Q: What does DFT-r2SCAN give for Zr2NTe (P63/mmc)?
A: The shear modulus is 83 GPa and the Young's modulus is 209 GPa.

Q: What does DFT-r2SCAN give for rock-salt VH?
A: The volume is 7.5 Å³ per atom.

Task: estimate the a fit to the RPA's screening (on r2SCAN's bands) result for Zn3V2O8 (Cmce).
Answer: inverse range of the screening 1.42 Å⁻¹

Q: What does DFT-r2SCAN give for CuSi2P3 (Cc, No. 9)?
A: The volume is 17.8 Å³ per atom.

Task: estimate the DFT-r2SCAN result for SmNi3Zn9 (C2/m, No. 12).
Answer: volume 14.2 Å³ per atom

Task: estimate the DFT-r2SCAN result for In2AsP (P-4m2, No. 115).
Answer: density 5.14 g/cm³, energy above competing phases 6 meV/atom and cohesive energy 3.14 eV/atom

Task: estimate the DFT-r2SCAN result for Hf3Nb2Al3 (P63/mcm, No. 193).
Answer: volume 18.8 Å³ per atom

Task: estimate the DFT-r2SCAN result for Ga2TeS2 (I41md).
Answer: bulk modulus 30 GPa

Task: estimate the DFT-HSE06 result for BaC4O4 (I4/mcm).
Answer: calculated band gap 4.15 eV

Task: estimate the rev-vdW-DF2 result for MoTeSe (Pnma, No. 62).
Answer: volume 23.3 Å³ per atom

Q: What does DFT-r2SCAN give for Pt9Ag17As (R3m, No. 160)?
A: The magnetic moment is 0.00 μB per atom.

Q: What does DFT-r2SCAN give for ZnTe?
A: The electronic permittivity by r2SCAN is 7.83.
In the lab, it shows an electronic permittivity of 7.3 (cubic, 300 K).